DFT results

Q: What does PBE0-D3(BJ)//ωB97X-D3(BJ) give for the gas-phase dissociative ionization e⁻ + CuCl(C2Me2) → CuCl⁺ + MeC≡CMe + 2 e⁻ (C2Me2: 2-butyne) (remark: not checked against measurements)?
A: The thermochemical threshold energy at 0 K is 11.76 eV.

Q: What does harmonic transition-state theory on RPBE//rev-vdW-DF2 give for the reaction Mo(CH3NCH2)(N(CH3)2)* → Mo(N(CH3)2)* + CH3NCH2* on Mo/N-terminated β-Mo2N(001) (remark: the saddle has no imaginary mode on a rigid slab)?
A: The log10 of the forward rate constant in s⁻¹ (200 °C) is -1.3, the log10 of the forward rate constant in s⁻¹ (300 °C) is 1.2, the log10 of the forward rate constant in s⁻¹ (400 °C) is 3.1 and the log10 of the backward rate constant in s⁻¹ (300 °C, per site at unit coverages) is 7.2.